## OSn (#31), isolated sheet, 2 ML
PBE+D3(BJ) results
ionization energy: 5.13 eV
experiment: OSn (P4/nmm): ionisation energy 4.65 eV (film, p-type, measured in air, photoelectron spectroscopy in air)

## Cd5S2Se2Te (I-4m2)
MACE-MPA-0 (machine-learned potential) results
bulk modulus B: 43 GPa

## laitakarite (Bi4Se3) (#166), neutral vacant Se site (Va_Se) (3-fold site), supercell of 28 atoms
PBE0 results
computed max. energy gap near E_F: 0.639 eV
computed energy gap between occupied and unoccupied states: 0.639 eV

## theta-TaN (P-6m2)
DFT (PBE) results
ΔE_f: -1.15 eV atom⁻¹
experiment: TaN (phase not stated): formation enthalpy -252.3 kJ/mol (298 K)